DFT results

compound & symmetry & system & functional & remark & result \\
\hline
Ca3CrN3 & Cmcm & (010) surface, ending in Ca over Ca2N3 & r²SCAN & The ionisation energy lies outside the usual range, so it may be wrong & Δz of surface Ca (positive away from the slab center) 0.09 Å \\
CeAg2Ge2 & #139 & (101) facet, top layer a half layer of Ce, then Ag & r²SCAN & - & Δz of surface Ce (positive away from the slab center) -0.37 Å \\
BiCuPtS3 & #19 & (100) facet, top layer Bi, then Cu, 3 S, Bi, 2 Pt, Cu and 3 S & r²SCAN & - & Δz of surface Bi (positive away from the slab center) -0.21 Å \\
YbPd2Si2 & #139 & (103) facet, top layer Pd, then Si & r²SCAN & - & Δz of surface Pd (positive away from the slab center) -0.24 Å \\